Calculated properties

the study of a defect (r²SCAN+rVV10, against HSE06's band edges) predicts that Si_P in PbP2N4 (#33) has a defect formation energy (DFE) with E_F at the center of the band gap, under defect-favoring growth conditions of 1.06 eV.

r²SCAN, against HSE06's band edges predicts that N_O in SrPbAlTaO6 (#216) has a defect donor level below the conduction band edge of 3.39 eV, a defect acceptor level above the valence band edge of 1.32 eV and a depth of the deepest N level of 1.32 eV.

hybrid DFT (HSE06) predicts that ZrSn2O4 (#14) has a theoretical lowest direct bandgap of 1.34 eV.

DFT (r2SCAN) predicts that AgMg4V3O12 (#122) has a magnetization M of 0.0 μ_B/atom.

DFT (r2SCAN) predicts that Th2TiC2Se2 (#139) (face: (0 0 1)) has a Wulff-shape surface energy Σγ_hkl A_hkl/ΣA_hkl of 0.57 J/m², a percentage of total facet area from the dominant form in the equilibrium morphology of 67 %, a flatness of the minimum-surface-energy crystal shape of 3.81, an elongation of the equilibrium crystal shape of 1, a degree of sphericity of the equilibrium crystal habit of 0.67 and a 5 nm particle formation energy of -1.166 eV atom⁻¹.

r²SCAN+rVV10 predicts that a (102) slab of Zn3BeSe4 (#121) has an ionisation energy of 6.0 eV.

DFT (r2SCAN) predicts that a (10-10) slab of Sr2Pd2Au15 (#166) has a surface energy of 1.0 J/m².

DFT (r2SCAN) gives LuCuSe2 (#62) a hydrogenic donor ionization energy E_D of 52.3 meV, an a_B* of a hydrogen-like donor of 9.0 angstrom and a static relative permittivity ε_r screening a point charge of 15.2.